Computed values

When the reaction SiHCl3(g) + H* → SiHCl2* + HCl(g) (exchange with a surface group; the two bonds swap partners) at a surface Ge atom next to Si on hydrogen-covered silicon (001) 2×1 surface (2.36 nm² cell) is calculated with transition-state theory on ωB97M-V//r2SCAN+rVV10 (remark: not checked against measurements), the lg(r/s⁻¹) per free surface site, gas → TS, 1 Torr, 400 °C is -10.3, the lg(r/s⁻¹) per free surface site, gas → TS, 1 Torr, 600 °C is -7.4, the lg(r/s⁻¹) per free surface site, gas → TS, 1 Torr, 800 °C is -5.5, the lg(r/s⁻¹) per free surface site, gas → TS, 1 Torr, 1000 °C is -4.2, the log₁₀ of the first-order rate constant for reaction from the adsorbed state, in s⁻¹, at 400 °C is -1.6 and the log₁₀ of the first-order rate constant for reaction from the adsorbed state, in s⁻¹, at 600 °C is 1.7.
When the reaction SiHCl3(g) + H* → SiHCl2* + HCl(g) (exchange with a surface group; the two bonds swap partners) at a surface Si atom on H-passivated Si(111) (1.15 nm² cell) is calculated with transition-state theory on HSE06-D3(BJ)//r2SCAN+rVV10 with a CCSD(T) cluster correction (remark: not checked against measurements), the log_10 r for barrier crossing from the gas phase (r in s⁻¹ per unoccupied site, p = 1 Torr, T = 400 °C) is -14.7, the log_10 r for barrier crossing from the gas phase (r in s⁻¹ per unoccupied site, p = 1 Torr, T = 600 °C) is -10.9, the log_10 r for barrier crossing from the gas phase (r in s⁻¹ per unoccupied site, p = 1 Torr, T = 800 °C) is -8.4, the log_10 r for barrier crossing from the gas phase (r in s⁻¹ per unoccupied site, p = 1 Torr, T = 1000 °C) is -6.7, the log10 of the first-order rate constant in s⁻¹ for barrier crossing from the adsorbed state at 400 °C is -5.9 and the log10 of the first-order rate constant in s⁻¹ for barrier crossing from the adsorbed state at 600 °C is -1.7.
We ran transition-state theory on RPBE//r2SCAN+rVV10 on the reaction SiCl4(g) → SiCl3* + Cl* (dissociative adsorption; SiCl3 goes to the C atom and Cl to the Si atom) at two bonded surface atoms (bare Si and bare C) on 4H-SiC(11$\bar{2}$0) that is otherwise covered with H (1.07 nm² cell) (remark: r2SCAN+rVV10 missed its lab check on barriers) and found that its lg(r/s⁻¹) per free surface site, gas → TS, 1 Torr, 1100 °C is -3.1, its lg(r/s⁻¹) per free surface site, gas → TS, 1 Torr, 1350 °C is -2.3 and its lg(r/s⁻¹) per free surface site, gas → TS, 1 Torr, 1600 °C is -1.7.
We ran transition-state theory on RPBE//r2SCAN+rVV10 on the etch step (*O)SiF3 + PF5(g) → *OPF4 + SiF4(g) (PF5 breaking the last Si-O back bond; once the site has reacted with 2 HF) on α-cristobalite SiO2(101) with 4.9 single silanols per nm² (1.63 nm² cell) (remark: r2SCAN+rVV10 missed its lab check on barriers) and found that its common logarithm of the rate in s⁻¹ per empty site for crossing the barrier from the gas at 1 Torr and 25 °C is -63.0, its common logarithm of the rate in s⁻¹ per empty site for crossing the barrier from the gas at 1 Torr and 250 °C is -36.9 and its common logarithm of the rate in s⁻¹ per empty site for crossing the barrier from the gas at 1 Torr and 600 °C is -22.8.
We ran transition-state theory on rev-vdW-DF2//r2SCAN+rVV10 on the reaction Si2H6(g) → SiH3* + SiH3* (dissociative adsorption) at the two atoms of one dimer (bare Si and bare Si) on otherwise H-covered Si(001)-2×1, with one Ga atom in the nearest like top site that isn't bonded to the site (no H on Ga, 2.36 nm² cell) (remark: r2SCAN+rVV10 missed its lab check on barriers) and found that its lg(r/s⁻¹) per free surface site, gas → TS, 1 Torr, 400 °C is 1.2, its lg(r/s⁻¹) per free surface site, gas → TS, 1 Torr, 600 °C is 1.4, its lg(r/s⁻¹) per free surface site, gas → TS, 1 Torr, 800 °C is 1.6, its lg(r/s⁻¹) per free surface site, gas → TS, 1 Torr, 1000 °C is 1.8, its log₁₀ of the first-order rate constant for reaction from the adsorbed state, in s⁻¹, at 400 °C is 7.9 and its log₁₀ of the first-order rate constant for reaction from the adsorbed state, in s⁻¹, at 600 °C is 8.9.
When the etch step *NH + HCl(g) → Cl (on 1 Ta) + *NH-H (HCl splitting its H-Cl bond; once the site has reacted with 1 HCl) on bare cubic TaN(100), distorted (1.54 nm² cell) is calculated with transition-state theory on RPBE//r2SCAN+rVV10 (remark: not checked against measurements; a barrierless path may exist; its electronic state is in doubt; the ideal slab's distortion is peculiar to this cell), the log10 of the pseudo-first-order rate constant in s⁻¹ per free site, from the gas at 1 Torr and 25 °C is -5.0, the log10 of the pseudo-first-order rate constant in s⁻¹ per free site, from the gas at 1 Torr and 250 °C is -1.6 and the log10 of the pseudo-first-order rate constant in s⁻¹ per free site, from the gas at 1 Torr and 600 °C is 0.3.
When the etch step (*Ge)3GeH + HBr(g) → (*Ge)2GeHBr + *GeH (HBr breaking the Ge-Ge back bond) on Ge(111), with one H on each top Ge atom (1.25 nm² cell) is calculated with transition-state theory on RPBE//r2SCAN+rVV10 (remark: r2SCAN+rVV10 missed its lab check on barriers), the common logarithm of the rate in s⁻¹ per empty site for crossing the barrier from the gas at 1 Torr and 25 °C is -27.8, the common logarithm of the rate in s⁻¹ per empty site for crossing the barrier from the gas at 1 Torr and 250 °C is -14.5 and the common logarithm of the rate in s⁻¹ per empty site for crossing the barrier from the gas at 1 Torr and 600 °C is -7.3.
When the reaction Si2H6(g) + H* → SiH3* + SiH4(g) (exchange with a surface group; the molecule's Si atom gives one of its own H atoms to the leaving group, and takes the surface's) at a surface Si atom on H-passivated Si$_{0.75}$Ge$_{0.25}$(001)-(2×1) strained to the Si lattice constant (−1.0%) (2.36 nm² cell) is calculated with transition-state theory on rev-vdW-DF2//r2SCAN+rVV10 (remark: not checked against measurements; one random arrangement of the alloy), the lg(r/s⁻¹) per free surface site, gas → TS, 1 Torr, 400 °C is -8.7, the lg(r/s⁻¹) per free surface site, gas → TS, 1 Torr, 600 °C is -6.1, the lg(r/s⁻¹) per free surface site, gas → TS, 1 Torr, 800 °C is -4.4, the lg(r/s⁻¹) per free surface site, gas → TS, 1 Torr, 1000 °C is -3.2, the log₁₀ of the first-order rate constant for reaction from the adsorbed state, in s⁻¹, at 400 °C is -0.4 and the log₁₀ of the first-order rate constant for reaction from the adsorbed state, in s⁻¹, at 600 °C is 2.6.
We ran transition-state theory on RPBE//r2SCAN+rVV10 on the etch step *Al + *OH + HF(g) → *Al-F + H2O(g) (HF turning OH into H2O) on AlN(0001) with a mixed termination of 75% Al–OH and 25% Al–H$_{2}$O (1.00 nm² cell) (remark: not checked against measurements; the polar slab has an unscreened field; the surface is metastable, as it has a lower form) and found that its log10 of the pseudo-first-order rate constant in s⁻¹ per free site, from the gas at 1 Torr and 250 °C is -1.4 and its log10 of the pseudo-first-order rate constant in s⁻¹ per free site, from the gas at 1 Torr and 600 °C is -0.3.
When the ligand transfer F* + SiCl4 → Cl* + SiFCl3, which hands Cl to a top Zr atom (originally bonded to 5 F and 3 O) on fluorinated monoclinic ZrO2(-111), with 18.0 F per nm² (1.33 nm² cell) is calculated with transition-state theory on rev-vdW-DF2//r2SCAN+rVV10 (remark: r2SCAN+rVV10 missed its lab check on barriers; a higher saddle may lie on the way; the starting site has a lower form; the surface is metastable, as it has a lower form), the log10 of the pseudo-first-order rate constant in s⁻¹ per free site, from the gas at 1 Torr and 150 °C is -8.5, the log10 of the pseudo-first-order rate constant in s⁻¹ per free site, from the gas at 1 Torr and 250 °C is -6.7, the log10 of the pseudo-first-order rate constant in s⁻¹ per free site, from the gas at 1 Torr and 350 °C is -5.5, the log10 of the first-order rate constant in s⁻¹ for reaction of the adsorbed reactant at 150 °C is -1.1, the log10 of the first-order rate constant in s⁻¹ for reaction of the adsorbed reactant at 250 °C is 1.2 and the log10 of the first-order rate constant in s⁻¹ for reaction of the adsorbed reactant at 350 °C is 2.8.
We ran transition-state theory on HSE06-D3(BJ)//r2SCAN+rVV10 with a CCSD(T) cluster correction on the etch step (*N)2(*NH)Si(SH) + H2O(g) → (*N)2(*NH)Si(OH) + H2S(g) (H2O replacing SH) on (0001) face of beta-Si$_{3}$N$_{4}$ carrying 6.0 NH$_{2}$ and 6.0 NH groups per square nanometer (1.50 nm² cell) (remark: r2SCAN+rVV10 missed its lab check on barriers; a higher saddle may lie on the way) and found that its common logarithm of the rate in s⁻¹ per empty site for crossing the barrier from the gas at 1 Torr and 25 °C is -25.4, its common logarithm of the rate in s⁻¹ per empty site for crossing the barrier from the gas at 1 Torr and 250 °C is -13.7, its common logarithm of the rate in s⁻¹ per empty site for crossing the barrier from the gas at 1 Torr and 600 °C is -7.4, its base-10 logarithm of the first-order rate constant in s⁻¹ for reaction of the adsorbed reactant at 25 °C is -20.9, its base-10 logarithm of the first-order rate constant in s⁻¹ for reaction of the adsorbed reactant at 250 °C is -7.0 and its base-10 logarithm of the first-order rate constant in s⁻¹ for reaction of the adsorbed reactant at 600 °C is 0.3.
When the reaction H2(g) + CH3* → H* + CH4(g) (exchange with a surface group; the molecule's H atom bonds to the surface group's C atom, and the rest of the molecule stays on the surface) at a surface Ga atom on H-precovered GaN(0001), reaction site excepted (H on three top atoms in four, a neighbouring Ga bears H, 1.05 nm² cell) is calculated with transition-state theory on r2SCAN+rVV10 (remark: not checked against measurements), the lg(r/s⁻¹) per free surface site, gas → TS, 1 Torr, 700 °C is -0.5, the lg(r/s⁻¹) per free surface site, gas → TS, 1 Torr, 900 °C is 0.1 and the lg(r/s⁻¹) per free surface site, gas → TS, 1 Torr, 1100 °C is 0.6.
We ran transition-state theory on rev-vdW-DF2//r2SCAN+rVV10 on the ligand transfer F* + SiCl4 → Cl* + SiFCl3, which hands Cl to a top Hf atom (originally bonded to 6 F) on amorphous HfOF$_{2}$ (1.39 nm² cell) (remark: r2SCAN+rVV10 missed its lab check on barriers; a higher saddle may lie on the way; one site of one small amorphous model) and found that its log10 of the pseudo-first-order rate constant in s⁻¹ per free site, from the gas at 1 Torr and 150 °C is -6.1, its log10 of the pseudo-first-order rate constant in s⁻¹ per free site, from the gas at 1 Torr and 250 °C is -4.8, its log10 of the pseudo-first-order rate constant in s⁻¹ per free site, from the gas at 1 Torr and 350 °C is -3.8, its log10 of the first-order rate constant in s⁻¹ for reaction of the adsorbed reactant at 150 °C is 0.9, its log10 of the first-order rate constant in s⁻¹ for reaction of the adsorbed reactant at 250 °C is 3.1 and its log10 of the first-order rate constant in s⁻¹ for reaction of the adsorbed reactant at 350 °C is 4.5.
We ran transition-state theory on rev-vdW-DF2//r2SCAN+rVV10 on the reaction O-H* + HfCl4 → O-HfCl3* + HCl (first ligand exchange) on hydroxylated anatase TiO$_{2}$(001) (4.7 terminal OH nm⁻²) (1.28 nm² cell) (remark: r2SCAN+rVV10 missed its lab check on barriers; a lower path may exist) and found that its lg(r/s⁻¹) per free surface site, gas → TS, 1 Torr, 300 °C is 3.9, its lg(r/s⁻¹) per free surface site, gas → TS, 1 Torr, 400 °C is 3.3, its log₁₀ of the first-order rate constant for reaction from the adsorbed state, in s⁻¹, at 100 °C is 5.7, its log₁₀ of the first-order rate constant for reaction from the adsorbed state, in s⁻¹, at 200 °C is 7.2, its log₁₀ of the first-order rate constant for reaction from the adsorbed state, in s⁻¹, at 300 °C is 8.2 and its log₁₀ of the first-order rate constant for reaction from the adsorbed state, in s⁻¹, at 400 °C is 8.9.
When the reaction O-W(NtBu)2(NMe2)* + H2O → O-W(NtBu)2(OH)* + HNMe2 (co-reactant's ligand exchange; following O-H* + W(NtBu)2(NMe2)2 → O-W(NtBu)2(NMe2)* + HNMe2; the grafted W is bonded to one O and one OH of the surface) on OH-terminated amorphous InGaZnO$_{4}$ (6.9 OH/nm²) (1.16 nm² cell) is calculated with transition-state theory on RPBE//r2SCAN+rVV10 (remark: r2SCAN+rVV10 missed its lab check on barriers; a higher saddle may lie on the way; one patch of a glass that a learned potential made), the lg(r/s⁻¹) per free surface site, gas → TS, 1 Torr, 200 °C is -10.1, the lg(r/s⁻¹) per free surface site, gas → TS, 1 Torr, 300 °C is -8.1, the lg(r/s⁻¹) per free surface site, gas → TS, 1 Torr, 400 °C is -6.7, the log₁₀ of the first-order rate constant for reaction from the adsorbed state, in s⁻¹, at 100 °C is -5.2, the log₁₀ of the first-order rate constant for reaction from the adsorbed state, in s⁻¹, at 200 °C is -1.5 and the log₁₀ of the first-order rate constant for reaction from the adsorbed state, in s⁻¹, at 300 °C is 0.9.
When the reaction PH3(g) → PH2* + H* (dissociative adsorption; PH2 goes to the Ga atom and H to the P atom) at the two atoms of one dimer (bare Ga and bare P) on pristine mixed-dimer-terminated GaP(001)-2×4 (2.36 nm² cell) is calculated with transition-state theory on ωB97M-V//r2SCAN+rVV10 (remark: r2SCAN+rVV10 missed its lab check on barriers), the lg(r/s⁻¹) per free surface site, gas → TS, 1 Torr, 400 °C is -2.1, the lg(r/s⁻¹) per free surface site, gas → TS, 1 Torr, 550 °C is -1.1, the lg(r/s⁻¹) per free surface site, gas → TS, 1 Torr, 700 °C is -0.5, the log₁₀ of the first-order rate constant for reaction from the adsorbed state, in s⁻¹, at 400 °C is 3.7, the log₁₀ of the first-order rate constant for reaction from the adsorbed state, in s⁻¹, at 550 °C is 5.3 and the log₁₀ of the first-order rate constant for reaction from the adsorbed state, in s⁻¹, at 700 °C is 6.4.